Computed values

[r²SCAN+U+rVV10] C12H20N2NiO12 (space group P-1): avg. Bader vol. (N) = 13.6 Å^3, avg. Bader vol. (H) = 2.8 Å^3, avg. Bader vol. (Ni) = 8.8 Å^3, avg. Bader vol. (C) = 8.3 Å^3, avg. Bader vol. (O) = 16.5 Å^3
[r2SCAN meta-GGA] Zn5Rh2Y4 (space group P2/m): avg. Bader vol. (Y) = 16.5 Å^3, avg. Bader vol. (Rh) = 23.9 Å^3, avg. Bader vol. (Zn) = 23.2 Å^3
[r²SCAN+U] K2PbNiN6O12 (space group Fm-3): avg. Bader vol. (K) = 20.8 Å^3, avg. Bader vol. (Pb) = 19.9 Å^3, avg. Bader vol. (Ni) = 9.1 Å^3, avg. Bader vol. (N) = 7.8 Å^3, avg. Bader vol. (O) = 14.8 Å^3
[r²SCAN+U] PbFe2P4O14 (space group P-1): avg. Bader vol. (Pb) = 22.8 Å^3, avg. Bader vol. (Fe) = 7.4 Å^3, avg. Bader vol. (P) = 2.8 Å^3, avg. Bader vol. (O) = 15.1 Å^3
[r2SCAN meta-GGA] Sc2FeRu4RhB2 (space group P4/mbm): avg. Bader vol. (Sc) = 9.6 Å^3, avg. Bader vol. (Fe) = 11.1 Å^3, avg. Bader vol. (Ru) = 17.1 Å^3, avg. Bader vol. (Rh) = 15.5 Å^3, avg. Bader vol. (B) = 7.6 Å^3
[r2SCAN meta-GGA] CuPt4Sr2As3 (space group P-4m2): avg. Bader vol. (Sr) = 17.5 Å^3, avg. Bader vol. (Pt) = 22.8 Å^3, avg. Bader vol. (Cu) = 13.6 Å^3, avg. Bader vol. (As) = 18.2 Å^3
[r2SCAN meta-GGA] Tl6LaCa5 (space group Cmmm): avg. Bader vol. (Ca) = 15.7 Å^3, avg. Bader vol. (La) = 26.1 Å^3, avg. Bader vol. (Tl) = 40.9 Å^3
[r2SCAN meta-GGA] TlAu2Li5 (space group I4/mmm): avg. Bader vol. (Li) = 3.7 Å^3, avg. Bader vol. (Au) = 32.2 Å^3, avg. Bader vol. (Tl) = 50.9 Å^3
[r2SCAN meta-GGA] GaCa3Si3 (space group Imm2): avg. Bader vol. (Ca) = 14.9 Å^3, avg. Bader vol. (Ga) = 23.7 Å^3, avg. Bader vol. (Si) = 30.5 Å^3
[r2SCAN meta-GGA] SnTa2B (space group P6_3/mmc): avg. Bader vol. (Ta) = 14.5 Å^3, avg. Bader vol. (Sn) = 23.5 Å^3, avg. Bader vol. (B) = 12.1 Å^3
[r2SCAN meta-GGA] Au2RhSc3 (space group P4/mmm): avg. Bader vol. (Sc) = 10.7 Å^3, avg. Bader vol. (Rh) = 24.6 Å^3, avg. Bader vol. (Au) = 27.0 Å^3
[r2SCAN meta-GGA] InZr5Sb3 (space group P6_3/mcm): avg. Bader vol. (Zr) = 16.9 Å^3, avg. Bader vol. (In) = 23.6 Å^3, avg. Bader vol. (Sb) = 29.8 Å^3